HfSiO4 (I41/amd), N on O's site, net spin 0 μB at charge +1 and 1 μB at charge 0 by DFT-HSE06 (remark: one charge is never the lowest (negative U); the same atoms are lower as another defect; the spin is unsure; a lower electronic state was found; one vibration describes it poorly; such values missed their lab check) => S_HR in charge state +1, from the geometry of charge state 0 28, accepting-mode phonon energy ħΩ for charge state +1, along the +1/0 configuration coordinate 71 meV, S_HR in charge state 0, from the geometry of charge state +1 130, accepting-mode phonon energy ħΩ for charge state 0, along the +1/0 configuration coordinate 35 meV
zinc-blende gallium(III) arsenide, O replacing As adjacent to an As monovacancy, net spin 1 μB at charge +1 and 0 μB at charge 0, in a metastable form at charge +1 by DFT-HSE06 (remark: one charge is never the lowest (negative U); one vibration describes it poorly; from an extrapolated curve; such values missed their lab check) => S_HR in charge state +1, from the geometry of charge state 0 47
wurtzite aluminum nitride (P63mc, #186), Zn replacing Al adjacent to interstitial H, net spin 0 μB at charge 0 and 1 μB at charge -1, in a metastable form at charge 0 by DFT-HSE06 (remark: one charge is never the lowest (negative U); one vibration describes it poorly; from an extrapolated curve; such values missed their lab check) => S_HR in charge state -1, from the geometry of charge state 0 80
anatase titania, N replacing O, net spin 1 μB at charge +4 and 2 μB at charge +3, in a metastable form at charge +4 by DD-r²SCAN (remark: it has rearranged away from the named sites; one charge is never the lowest (negative U); one vibration describes it poorly; such values missed their lab check) => S_HR in charge state +4, from the geometry of charge state +3 24, accepting-mode phonon energy ħΩ for charge state +4, along the +4/+3 configuration coordinate 95 meV, accepting-mode phonon energy ħΩ for charge state +3, along the +4/+3 configuration coordinate 38 meV
alpha-quartz silicon dioxide (P3221, #154), S replacing O adjacent to interstitial Li, net spin 0 μB at charge +1 and 1 μB at charge 0 by DD-r²SCAN (remark: one charge is never the lowest (negative U); the pair isn't bound at some charges; one vibration describes it poorly; from an extrapolated curve; such values missed their lab check) => S_HR in charge state 0, from the geometry of charge state +1 96
4H-SiC (P63mc), F on C's site next to a vacancy of C, on the quasi-cubic site of C and the quasi-cubic site of C, net spin 1 μB at charge 0 and 0 μB at charge -1 by HISS (remark: one vibration describes it poorly; such values missed their lab check) => S_HR in charge state 0, from the geometry of charge state -1 23, accepting-mode phonon energy ħΩ for charge state 0, along the 0/-1 configuration coordinate 33 meV, S_HR in charge state -1, from the geometry of charge state 0 20, accepting-mode phonon energy ħΩ for charge state -1, along the 0/-1 configuration coordinate 30 meV
c-silicon, Al at a substitutional site adjacent to interstitial O, net spin 0 μB at charge +1 and 1 μB at charge 0 by HISS (remark: one charge is never the lowest (negative U); one vibration describes it poorly; from an extrapolated curve; such values missed their lab check) => S_HR in charge state +1, from the geometry of charge state 0 21, S_HR in charge state 0, from the geometry of charge state +1 46
rock-salt magnesia, O self-interstitial, net spin 1 μB at charge -1 and 0 μB at charge -2 by DFT-r2SCAN (remark: one charge is never the lowest (negative U); one vibration describes it poorly; such values missed their lab check) => S_HR in charge state -1, from the geometry of charge state -2 49, accepting-mode phonon energy ħΩ for charge state -1, along the -1/-2 configuration coordinate 38 meV, S_HR in charge state -2, from the geometry of charge state -1 50, accepting-mode phonon energy ħΩ for charge state -2, along the -1/-2 configuration coordinate 48 meV
ordered Hf0.5Zr0.5O2 (Pc, #7), S replacing O, on the O site with 2 Hf + 2 Zr neighbours at a mean 2.19 Å, net spin 1 μB at charge +5 and 0 μB at charge +4, in a metastable form at charge +4 by DFT-HSE06 (remark: it has rearranged away from the named sites; one charge is never the lowest (negative U); an unsure charge correction; one vibration describes it poorly; a lower structure may be missing; such values missed their lab check) => S_HR in charge state +5, from the geometry of charge state +4 41, accepting-mode phonon energy ħΩ for charge state +5, along the +5/+4 configuration coordinate 34 meV, S_HR in charge state +4, from the geometry of charge state +5 63, accepting-mode phonon energy ħΩ for charge state +4, along the +5/+4 configuration coordinate 34 meV, luminescence band width at 0 K for capture of an electron by the defect with charge +5 0.44 eV
α-aluminum oxide (R-3c, #167), interstitial Pt, net spin 1 μB at charge +1 and 0 μB at charge 0 by DFT-r2SCAN (remark: one vibration describes it poorly; such values missed their lab check) => S_HR in charge state +1, from the geometry of charge state 0 63, accepting-mode phonon energy ħΩ for charge state +1, along the +1/0 configuration coordinate 24 meV, S_HR in charge state 0, from the geometry of charge state +1 70, accepting-mode phonon energy ħΩ for charge state 0, along the +1/0 configuration coordinate 24 meV, luminescence band width at 0 K for capture of an electron by the defect with charge +1 0.50 eV, PL FWHM (0 K, hole capture, initial charge 0) 0.51 eV
beta-Ga2O3 (C2/m), N on O's site next to a vacancy of O, on the O site with 3 Ga neighbours at a mean 1.91 Å and the O site with 4 Ga neighbours at a mean 2.01 Å, net spin 0 μB at charge +1 and 1 μB at charge 0, in a metastable form at charge +1 by HISS (remark: one charge is never the lowest (negative U); one vibration describes it poorly; such values missed their lab check) => S_HR in charge state +1, from the geometry of charge state 0 110, accepting-mode phonon energy ħΩ for charge state +1, along the +1/0 configuration coordinate 16 meV, accepting-mode phonon energy ħΩ for charge state 0, along the +1/0 configuration coordinate 24 meV
bixbyite indium(III) oxide, N replacing O adjacent to interstitial H, net spin 1 μB at charge +3 and 0 μB at charge +2, in a metastable form at charge +3 by DD-r²SCAN (remark: it has rearranged away from the named sites; one charge is never the lowest (negative U); the pair isn't bound at some charges; one vibration describes it poorly; such values missed their lab check) => S_HR in charge state +3, from the geometry of charge state +2 49, accepting-mode phonon energy ħΩ for charge state +3, along the +3/+2 configuration coordinate 23 meV, S_HR in charge state +2, from the geometry of charge state +3 47, accepting-mode phonon energy ħΩ for charge state +2, along the +3/+2 configuration coordinate 28 meV, luminescence band width at 0 K for capture of an electron by the defect with charge +3 0.46 eV
β-Si3N4 (P63/m), Ge on Si's site next to P on Si's site, net spin 1 μB at charge 0 and 0 μB at charge -1, in a metastable form at charge 0 by DD-r²SCAN (remark: one charge is never the lowest (negative U); it has rearranged away from the named sites; one vibration describes it poorly; such values missed their lab check) => S_HR in charge state 0, from the geometry of charge state -1 28, accepting-mode phonon energy ħΩ for charge state 0, along the 0/-1 configuration coordinate 67 meV, S_HR in charge state -1, from the geometry of charge state 0 68, accepting-mode phonon energy ħΩ for charge state -1, along the 0/-1 configuration coordinate 46 meV, PL FWHM (0 K, hole capture, initial charge -1) 0.52 eV
A-lanthana, vanadium replacing La, net spin 2 μB at charge 0 and 3 μB at charge -1 by DD-r²SCAN (remark: one vibration describes it poorly; such values missed their lab check) => S_HR in charge state 0, from the geometry of charge state -1 47, accepting-mode phonon energy ħΩ for charge state 0, along the 0/-1 configuration coordinate 50 meV, accepting-mode phonon energy ħΩ for charge state -1, along the 0/-1 configuration coordinate 18 meV
monoclinic hafnia (P21/c, #14), Mg replacing Hf adjacent to interstitial H, net spin 1 μB at charge -2 and 0 μB at charge -3, in a metastable form at charge -2 by DFT-HSE06 (remark: one charge is never the lowest (negative U); the pair isn't bound at some charges; one vibration describes it poorly; such values missed their lab check) => S_HR in charge state -2, from the geometry of charge state -3 22, accepting-mode phonon energy ħΩ for charge state -2, along the -2/-3 configuration coordinate 89 meV, accepting-mode phonon energy ħΩ for charge state -3, along the -2/-3 configuration coordinate 47 meV
monoclinic ZrO2 (P21/c), C on O's site, on the O site with 3 Zr neighbours at a mean 2.09 Å, net spin 1 μB at charge +3 and 2 μB at charge +2 by DFT-HSE06 (remark: it has rearranged away from the named sites; one charge is never the lowest (negative U); the spin is unsure; one vibration describes it poorly; from an extrapolated curve; such values missed their lab check) => S_HR in charge state +2, from the geometry of charge state +3 100
cuprite copper(I) oxide, Mg replacing Cu, net spin 1 μB at charge 0 and 0 μB at charge -1, in a metastable form at charge -1 by HISS (remark: it has rearranged away from the named sites; one vibration describes it poorly; from an extrapolated curve; such values missed their lab check) => S_HR in charge state -1, from the geometry of charge state 0 64
diamond-cubic Ge (Fd-3m), S on Ge's site next to interstitial F, net spin 1 μB at charge 0 and 0 μB at charge -1 by DD-r²SCAN (remark: one charge is never the lowest (negative U); it has rearranged away from the named sites; one vibration describes it poorly; from an extrapolated curve; such values missed their lab check) => S_HR in charge state -1, from the geometry of charge state 0 23
InGaZnO4 (P2/m), Al on Zn's site next to interstitial O, with its cations ordered, net spin 0 μB at charge +1 and 1 μB at charge 0, in a metastable form at charge +1 by DFT-HSE06 (remark: a lower electronic state was found; one charge is never the lowest (negative U); one vibration describes it poorly; from an extrapolated curve; such values missed their lab check) => S_HR in charge state 0, from the geometry of charge state +1 110
wurtzite beryllia (P63mc, #186), B replacing Be, net spin 0 μB at charge +1 and 1 μB at charge 0 by DFT-HSE06 (remark: one charge is never the lowest (negative U); one vibration describes it poorly; such values missed their lab check) => S_HR in charge state +1, from the geometry of charge state 0 35, accepting-mode phonon energy ħΩ for charge state +1, along the +1/0 configuration coordinate 109 meV, accepting-mode phonon energy ħΩ for charge state 0, along the +1/0 configuration coordinate 73 meV, PL FWHM (0 K, hole capture, initial charge 0) 0.98 eV